HSE06 hybrid DFT predicts that Ga₂GeSe in No. 122 has a ΔHf of -0.3 eV/atom.
HSE06 hybrid DFT predicts that MgAl2SiAs4 in I-42m has a calculated electronic band gap of 2.0 eV.
HSE06, on the structure from r2SCAN+U gives SrGdTiVO₆ in No. 4 a high-frequency dielectric constant ε∞ of 5.04.
r2SCAN meta-GGA gives SrAuHg4 in P-6 a √⟨v_F²⟩ of 4.99 10⁵ m/s, an ωp,a of 3.34 eV, a plasma frequency for light polarized along b of 3.34 eV and an ωp,c of 4.03 eV.
DFT (PBEsol) predicts that Ca2MgB2N4 in I-42d has a volume of 13 Å3/atom.
r2SCAN+rVV10 predicts that Tl₂SiTe₃ in No. 14 has a volume of 32 Å3/atom.
r2SCAN meta-GGA predicts that Pa₂GeSi₅ in No. 123 has a crystallographic density Dx of 7.96 g cm⁻³, an energy above the convex hull of competing phases of 52 meV atom⁻¹, a cohesive energy of the solid of 5.34 eV/atom and an electronic density of states at the Fermi level N(EF) of 0.58 per eV per atom.
a learned potential, harmonic, on a structure that the potential relaxed and DFT didn't predicts that MgAl₃NOF₁₂ in No. 160 has a lowest Γ-point optical phonon frequency from a machine-learned potential (negative if imaginary) of 57 cm^-1, a maximum phonon frequency at Γ from a machine-learned interatomic potential (no NAC) of 2423 cm^-1, a phonon ω_min over cell-doubling q (ML potential, < 0 if imaginary) of 42 cm^-1, a largest imaginary phonon frequency from a machine-learning potential (given as negative, 0 if none) of 0 cm^-1, a maximum phonon frequency (machine-learning potential) of 2428 cm^-1 and an average phonon frequency from a machine-learning interatomic potential of 387 cm^-1.
r2SCAN+U+rVV10 gives NaTi2BrCl8 in P21 a volume of 25 Å3/atom.
r2SCAN meta-GGA predicts that CuAl₂S₄ in No. 227 (remark: the magnetic order is undecided) has a net spin moment of 0.0 Bohr magnetons per atom.
PBE0 gives ErReO5 in C2221 (remark: 4f levels left out) a calculated direct band gap of 3.93 eV.
the Bethe-Salpeter equation for an X-ray absorption spectrum (on r2SCAN's bands) predicts that CuSi4O8N2Cl in P21/m (element: N) has a Bethe–Salpeter N 1s photoabsorption cross section at the lowest-energy peak of 7.96 Mb.